Simulation summary

When a thermal ALD MoSi2 film deposited on a tetragonal, Si-terminated MoSi2(112) substrate by pulsing Mo((CH3)3CN)2(N(CH3)2)2 before SiH4 in each cycle (doses: 10 Pa for 2 s then 100 Pa for 10 s, with 5 s purges) is calculated with a mean-field microkinetic model on rev-vdW-DF2 (worse than guessing on published processes) (remark: this model missed its lab check; growth from the precursor alone may be false; the model has no sink for the precursor's carbon, so any that stays limits growth; saturation is unsure, as dense layers rebuild the surface; no growth of MoSi2, with solid Si3N4 favoured; that may be false, as this functional puts deposition too far uphill; not yet steady), the net Mo growth per cycle (200 °C) is 0.0078 atoms/nm², the net Si growth per cycle (200 °C) is 0.016 atoms/nm², the net Mo growth per cycle (300 °C) is 0.00 atoms/nm² and the net Si growth per cycle (300 °C) is 0.00 atoms/nm².
We ran a mean-field microkinetic model on r2SCAN+rVV10//rev-vdW-DF2 (worse than guessing on published processes) on thermal ALD of Mo3Si on Si-terminated Mo3Si(110) using MoCl4, SiHCl3 and H2 in sequence (doses: 10 Pa for 2 s then 100 Pa for 10 s then 100 Pa for 10 s, with 5 s purges) (remark: this model missed its lab check; some by-products' volatility is assumed; self-limited growth, off the film's composition; the amount may depend on the film's assumed reach) and found that its net Mo growth per cycle (200 °C) is 6.3 atoms/nm², its net Si growth per cycle (200 °C) is 11 atoms/nm², its net Mo growth per cycle (300 °C) is 18 atoms/nm², its net Si growth per cycle (300 °C) is 36 atoms/nm², its net Mo growth per cycle (400 °C) is 16 atoms/nm² and its net Si growth per cycle (400 °C) is 32 atoms/nm².
When thermal ALD of Mo on Mo(110) using CpMo(CO)3H followed by O2 and then H2 (doses: 10 Pa for 2 s then 100 Pa for 10 s then 100 Pa for 10 s, with 5 s purges) is calculated with a mean-field microkinetic model on optB88-vdW//rev-vdW-DF2 (worse than guessing on published processes) (remark: this model missed its lab check; the model has no sink for the precursor's carbon, so any that stays limits growth; saturation is unsure, as dense layers rebuild the surface; no growth of Mo, with solid MoO2 favoured; that may be false, as this functional puts deposition too far uphill), the net Mo growth per cycle (100 °C) is 0.00 atoms/nm² and the net Mo growth per cycle (200 °C) is 0.00 atoms/nm².